DFT-r2SCAN gives Pd5Pt6Zn (space group Immm) a color coordinate L* of 88, a redness (a*) of 1, a color parameter b* of 4 and a C* (CIELAB color) of 4.

DFT-r2SCAN predicts that LaMgAuSn (space group F-43m) has a color coordinate L* of 83, a redness (a*) of -2, a color parameter b* of 7 and a C* (CIELAB color) of 7.

DFT-r2SCAN predicts that AuCa₂Sn₃ (space group Fmmm, #69) has a color coordinate L* of 77, a redness (a*) of -2, a color parameter b* of 5 and a C* (CIELAB color) of 5.

DFT-r2SCAN gives AgPt₂Sc₂ (space group P4/mbm, #127) a color coordinate L* of 75, a redness (a*) of 4, a color parameter b* of 4 and a C* (CIELAB color) of 6.

DFT-r2SCAN gives CrCuPt₂ (space group P4/mmm, #123) a color coordinate L* of 83, a redness (a*) of 0.00, a color parameter b* of 1 and a C* (CIELAB color) of 1.

DFT-r2SCAN predicts that Mo₅Ta₃ (space group P2/m, #10) has a color coordinate L* of 80, a redness (a*) of 2, a color parameter b* of 0.00 and a C* (CIELAB color) of 2.

DFT-r2SCAN predicts that NbPdTi (space group P3̄m1, #164) has a color coordinate L* of 85, a redness (a*) of 0.00, a color parameter b* of 4 and a C* (CIELAB color) of 4.

DFT-r2SCAN predicts that AlNb₅Ta₆ (space group Immm, #71) has a color coordinate L* of 79, a redness (a*) of 5, a color parameter b* of 6 and a C* (CIELAB color) of 7.

DFT-r2SCAN predicts that Sr2Cu4GaGe3 (space group P-4m2) has a color coordinate L* of 82, a redness (a*) of -4, a color parameter b* of 28 and a C* (CIELAB color) of 28.

DFT-r2SCAN predicts that CuPt₃Sr₄ (space group Pmm2, #25) has a color coordinate L* of 71, a redness (a*) of 0.00, a color parameter b* of -2 and a C* (CIELAB color) of 2.

DFT-r2SCAN gives PdAu2Zn4 (space group Cmmm) a color coordinate L* of 89, a redness (a*) of 0.00, a color parameter b* of 16 and a C* (CIELAB color) of 16.

DFT-r2SCAN predicts that Ba2Au3In4Sb (space group P-4m2) has a color coordinate L* of 79, a redness (a*) of 3, a color parameter b* of 0.00 and a C* (CIELAB color) of 3.

DFT-r2SCAN predicts that CuLa₂Rh₄Sb₃ (space group P4̄m2, #115) has a color coordinate L* of 75, a redness (a*) of 0.00, a color parameter b* of 1 and a C* (CIELAB color) of 1.

DFT-r2SCAN predicts that AgAs₂La (space group Fmm2, #42) has a color coordinate L* of 72, a redness (a*) of 0.00, a color parameter b* of -3 and a C* (CIELAB color) of 3.

DFT-r2SCAN predicts that Au₂Ga₄Hf₃ (space group C2/m, #12) has a color coordinate L* of 77, a redness (a*) of 1, a color parameter b* of 2 and a C* (CIELAB color) of 2.

DFT-r2SCAN gives Pd₂Y₄Zn₅ (space group P2/m, #10) a color coordinate L* of 81, a redness (a*) of 0.00, a color parameter b* of 7 and a C* (CIELAB color) of 7.

DFT-r2SCAN gives Pd₃Sb₄Sr₂Zr (space group P4̄m2, #115) a color coordinate L* of 69, a redness (a*) of 0.00, a color parameter b* of 1 and a C* (CIELAB color) of 1.

DFT-r2SCAN predicts that (O2)Zn2F5 (space group Cmmm) has a color coordinate L* of 27, a redness (a*) of 27, a color parameter b* of -4 and a C* (CIELAB color) of 27.

DFT-r2SCAN gives PtScZn₂ (space group Pmmn, #59) a color coordinate L* of 79, a redness (a*) of 0.00, a color parameter b* of 2 and a C* (CIELAB color) of 2.

DFT-r2SCAN gives CaIn₄Mg₆ (space group P6̄m2, #187) a color coordinate L* of 88, a redness (a*) of -2, a color parameter b* of -3 and a C* (CIELAB color) of 3.

DFT-r2SCAN gives Au₂Pd₉Sb (space group P4/mmm, #123) a color coordinate L* of 83, a redness (a*) of 1, a color parameter b* of 4 and a C* (CIELAB color) of 4.

DFT-r2SCAN predicts that GaLaPt₂ (space group P6₃/mmc, #194) has a color coordinate L* of 72, a redness (a*) of 5, a color parameter b* of 0.00 and a C* (CIELAB color) of 5.

DFT-r2SCAN gives MgPt₂Y (space group P4/mmm, #123) a color coordinate L* of 87, a redness (a*) of 0.00, a color parameter b* of 17 and a C* (CIELAB color) of 17.

DFT-r2SCAN predicts that Mg2PdIn5 (space group Cmcm) has a color coordinate L* of 93, a redness (a*) of 0.00, a color parameter b* of 0.00 and a C* (CIELAB color) of 0.00.

DFT-r2SCAN predicts that Au₄Pd₃Pt (space group I4/mmm, #139) has a color coordinate L* of 81, a redness (a*) of 1, a color parameter b* of 6 and a C* (CIELAB color) of 6.

DFT-r2SCAN gives Co₃Rh₂ (space group Immm, #71) a color coordinate L* of 85, a redness (a*) of 0.00, a color parameter b* of 2 and a C* (CIELAB color) of 2.

DFT-r2SCAN predicts that CNiPtY₂ (space group P4/mmm, #123) has a color coordinate L* of 77, a redness (a*) of -1, a color parameter b* of 4 and a C* (CIELAB color) of 4.

DFT-r2SCAN gives Tm2Al3Si2 (space group C2/m) a color coordinate L* of 81, a redness (a*) of 0.00, a color parameter b* of 0.00 and a C* (CIELAB color) of 0.00.

DFT-r2SCAN gives CoTh₂ (space group C2/m, #12) a color coordinate L* of 85, a redness (a*) of 0.00, a color parameter b* of 2 and a C* (CIELAB color) of 2.

DFT-r2SCAN predicts that HfRu₄Y₃ (space group P4/mmm, #123) has a color coordinate L* of 72, a redness (a*) of 2, a color parameter b* of 8 and a C* (CIELAB color) of 9.

DFT-r2SCAN gives MgRh₆Ru (space group P4/mmm, #123) a color coordinate L* of 90, a redness (a*) of 1, a color parameter b* of 3 and a C* (CIELAB color) of 3.

DFT-r2SCAN gives iron platinum (space group Pmma, #51) a color coordinate L* of 82, a redness (a*) of -2, a color parameter b* of 2 and a C* (CIELAB color) of 3.